Simulation summary

a free-standing (101) film of 8 cation layers cut from polar orthorhombic (Pca21) HfO2, polar axis c, with 1 NH3 taken up on each face per 36 Å² cell
functional: r2SCAN+rVV10
remark: not checked against measurements; includes the effect of the field from its faces' net charge; the bare film is only metastable; it may have no barrier to the lower form; only metastable
binding energy per adsorbed NH3 relative to the pristine film (negative for favorable binding): -1.894 eV